DFT results

Task: estimate the DFT (PBEsol) result for ClI4K5 (space group Immm).
Answer: atomic volume 40.4 A^3/atom

Task: estimate the hybrid DFT (HSE06) result for Ba2AlTaO6 (space group Fm-3m) (+1% uniaxial strain along [001]).
Answer: computed energy gap 4.73 eV